1. NbWS$_4$ [No. 8]: GFN1-xTB (tight binding) electronic density of states near the Fermi level (within about 0.2 eV) 0.710 states/eV per atom
2. LaMnCo [No. 74], under biaxial strain of +3% in the (001) plane, other dimensions fixed: DFT (PBE) electronic density of states near the Fermi level (within about 0.2 eV) 1.017 states/eV per atom, near-E$_F$ spin polarization -23.29 %, largest atomic spin magnetic moment 3.028 μ_B, energy relative to the unstrained structure 14.75 meV/atom, average in-plane normal stress (+ tensile, − compressive) 3.919 GPa
3. Zr$_4$PtZn [No. 12], +2% [100] uniaxial strain: DFT (PBEsol) electronic density of states near the Fermi level (within about 0.2 eV) 0.701 states/eV per atom, energy relative to the unstrained structure 1.475 meV/atom, σ (uniaxial, tension positive) 1.240 GPa
4. Ta$_3$WC$_2$N$_2$ [No. 8], under biaxial strain of +1.2% in the (100) plane: TPSS electronic density of states near the Fermi level (within about 0.2 eV) 0.401 states/eV per atom
5. Ta$_2$W$_2$CN$_3$ [No. 44], +1.2% [100] uniaxial strain: DFT (PBEsol) electronic density of states near the Fermi level (within about 0.2 eV) 0.254 states/eV per atom, energy relative to the unstrained structure 2.702 meV/atom, σ (uniaxial, tension positive) 7.149 GPa
6. TaNbMoP$_3$ [No. 156]: revPBE electronic density of states near the Fermi level (within about 0.2 eV) 0.379 states/eV per atom
7. Hf3TiN4 [Pm-3m], -1.5% biaxial strain in the (001) plane: DFT (PBEsol) electronic density of states near the Fermi level (within about 0.2 eV) 0.365 states/eV per atom
8. PbSnCTe [R3m]: rev-vdW-DF2 electronic density of states near the Fermi level (within about 0.2 eV) 0.343 states/eV per atom
9. RuNiGaAl [No. 99], under biaxial strain of -2% in the (001) plane: DFT (PBEsol) electronic density of states near the Fermi level (within about 0.2 eV) 0.357 states/eV per atom, average electron speed at the Fermi level 5.286 10⁵ m/s, energy relative to the unstrained structure 10.09 meV/atom, average in-plane normal stress (+ tensile, − compressive) -6.456 GPa
10. TmHg [Pm-3m]: PBE+D3+U (remark: doubtful: the average over energy may be far from the value at the Fermi level itself, and can even change the other way) electronic density of states near the Fermi level (within about 0.2 eV) 3.979 states/eV per atom, average electron speed at the Fermi level 1.081 10⁵ m/s, near-E$_F$ spin polarization -87.11 %
11. Zr$_2$V$_2$WRe [No. 12]: PW91 electronic density of states near the Fermi level (within about 0.2 eV) 0.810 states/eV per atom
12. LiAg$_2$ [No. 227], under biaxial strain of +1% in the (001) plane: AM05 electronic density of states near the Fermi level (within about 0.2 eV) 0.316 states/eV per atom
13. HfNbN$_2$ [No. 123]: DFT (PBEsol) electronic density of states near the Fermi level (within about 0.2 eV) 0.417 states/eV per atom, average electron speed at the Fermi level 8.839 10⁵ m/s
14. TaNb$_3$N$_4$ [No. 44]: r2SCAN meta-GGA electronic density of states near the Fermi level (within about 0.2 eV) 0.062 states/eV per atom
15. RuPdNi$_2$Ge$_4$ [No. 6], under biaxial strain of +0.5% in the (001) plane: DFT (PBEsol) electronic density of states near the Fermi level (within about 0.2 eV) 0.350 states/eV per atom, energy relative to the unstrained structure 0.466 meV/atom, average in-plane normal stress (+ tensile, − compressive) 1.163 GPa
16. Zr$_2$WC$_3$ [No. 139]: DFT (PBE) electronic density of states near the Fermi level (within about 0.2 eV) 0.370 states/eV per atom